Calculated properties

- (101̄0) RhAl₂ surface (space group No. 189), 18.4 Å thick: DFT-LDA E_vac − E_F 4.79 eV